Computed values

rev-vdW-DF2 predicts that neutral aluminum on the gallium site (Al_Ga) in Al2GaPt4Y [#166] (32-atom cell) has a near-Fermi-level density of states (DOS, window half-width ≈ 0.4 eV) of 0.258 states/eV per atom.

HSE06 gives Ta2Rh5Ni [Pbam] a near-Fermi-level density of states (DOS, window half-width ≈ 0.4 eV) of 0.473 states/eV per atom.

r2SCAN gives a substitutional molybdenum impurity at the hafnium site (Mo_Hf) in Hf6NZr2 [#225] (1 in 24) a near-Fermi-level density of states (DOS, window half-width ≈ 0.4 eV) of 1.011 states/eV per atom.

PBEsol gives a substitutional arsenic impurity at the silicon site (As_Si) (site 3 of 3) in 5H-AlCaSi [#187] (1 in 20) a near-Fermi-level density of states (DOS, window half-width ≈ 0.4 eV) of 0.324 states/eV per atom.

MVS gives a neutral Ti-on-Mo antisite (next to 8 Mo) in Ti2VMo5 [I4/mmm] (32-atom cell) a near-Fermi-level density of states (DOS, window half-width ≈ 0.4 eV) of 1.109 states/eV per atom.

PBEsol gives CGaNbTi [#186] a near-Fermi-level density of states (DOS, window half-width ≈ 0.4 eV) of 0.332 states/eV per atom, a G_VRH of 114.6 GPa, a Young's modulus (Voigt–Reuss–Hill average) of 282.1 GPa, an elastic stiffness coefficient c11 of 325.7 GPa, an elastic stiffness coefficient c12 of 105.3 GPa and an elastic stiffness coefficient c13 of 107.1 GPa.

PBEsol predicts that a substitutional cobalt impurity at the iron site (Co_Fe) in FeNiZr4 [#97] (1 in 4) has a near-Fermi-level density of states (DOS, window half-width ≈ 0.4 eV) of 1.219 states/eV per atom.

PBEsol gives a neutral aluminum-site vacancy (V_Al) (next to 9 Al and 2 Ru) in Al12RhRu [#38] (28-atom cell) a near-Fermi-level density of states (DOS, window half-width ≈ 0.4 eV) of 0.301 states/eV per atom.

HISS gives Al4Co2TaTi [#99] a near-Fermi-level density of states (DOS, window half-width ≈ 0.4 eV) of 0.372 states/eV per atom.

WC gives neutral palladium on the yttrium site (Pd_Y) in AgPdY2 [#123] (32-atom cell) a near-Fermi-level density of states (DOS, window half-width ≈ 0.4 eV) of 0.691 states/eV per atom.

optB88-vdW predicts that a substitutional zirconium impurity at the titanium site (Zr_Ti) (site 1 of 2) in Al3Ti [#139] (12.5% Zr) has a near-Fermi-level density of states (DOS, window half-width ≈ 0.4 eV) of 0.381 states/eV per atom.

PBEsol predicts that CuY3Zn2 [#123] has a near-Fermi-level density of states (DOS, window half-width ≈ 0.4 eV) of 0.875 states/eV per atom, a G_VRH of 34.66 GPa, a Young's modulus (Voigt–Reuss–Hill average) of 89.22 GPa, an elastic stiffness coefficient c11 of 106.5 GPa, an elastic stiffness coefficient c12 of 53.02 GPa and an elastic stiffness coefficient c13 of 52.00 GPa.

PBEsol gives a substitutional gold impurity at the nickel site (Au_Ni) (site 1 of 2) in Co7Ni2Pd [#156] (12.5% Au) a near-Fermi-level density of states (DOS, window half-width ≈ 0.4 eV) of 0.972 states/eV per atom, a spin polarization ratio near the Fermi energy of -61.77 %, a net μ_spin per cell of 52.92 Bohr magnetons and a largest on-site spin moment of 1.778 Bohr magnetons.

BEEF-vdW gives La substituting for Ba in BaMg2AgGa [I4mm] (1 in 5) a near-Fermi-level density of states (DOS, window half-width ≈ 0.4 eV) of 0.692 states/eV per atom.

r2SCAN+D3(BJ) predicts that a substitutional bismuth impurity at the tellurium site (Bi_Te) (site 3 of 3) in Nb2Se5Te3W2 [#1] (1 in 6) has a near-Fermi-level density of states (DOS, window half-width ≈ 0.4 eV) of 0.434 states/eV per atom.

HSE06 predicts that AsCuPd5 [#123] has a near-Fermi-level density of states (DOS, window half-width ≈ 0.4 eV) of 0.354 states/eV per atom.

HSE06 predicts that a neutral rhodium-site vacancy (V_Rh) in CrRh2Se4 [#2] (28-atom cell) has a near-Fermi-level density of states (DOS, window half-width ≈ 0.4 eV) of 0.131 states/eV per atom, a spin polarization ratio near the Fermi energy of 3.95 %, a net μ_spin per cell of 0.942 Bohr magnetons and a largest on-site spin moment of 3.380 Bohr magnetons.

MVS gives Mg14MnY [#187] a near-Fermi-level density of states (DOS, window half-width ≈ 0.4 eV) of 0.417 states/eV per atom, a spin polarization ratio near the Fermi energy of -10.04 % and a largest on-site spin moment of 4.268 Bohr magnetons.

r2SCAN-L predicts that Zn substituting for Ga in Ni3Ga2Al [P-3m1] (1 in 12) has a near-Fermi-level density of states (DOS, window half-width ≈ 0.4 eV) of 0.475 states/eV per atom.

vdW-DF3-opt2 gives gamma-CMo a near-Fermi-level density of states (DOS, window half-width ≈ 0.4 eV) of 0.235 states/eV per atom.

PBEsol gives neutral interstitial arsenic (As_i) in As6LaY5 [#12] (36-atom cell) a near-Fermi-level density of states (DOS, window half-width ≈ 0.4 eV) of 0.186 states/eV per atom.

TASK predicts that neutral interstitial sulfur (S_i) in AlSZr3 [#63] (30-atom cell) has a near-Fermi-level density of states (DOS, window half-width ≈ 0.4 eV) of 0.465 states/eV per atom.

PBEsol predicts that Al4CeNi [#63] (remark: doubtful: the average over energy may be far from the value at the Fermi level itself, and can even change the other way) has a near-Fermi-level density of states (DOS, window half-width ≈ 0.4 eV) of 1.578 states/eV per atom.

PBEsol predicts that a neutral germanium-site vacancy (V_Ge) (site 7 of 8) in CGe8Sn5 [#8] (42-atom cell) has a near-Fermi-level density of states (DOS, window half-width ≈ 0.4 eV) of 0.238 states/eV per atom.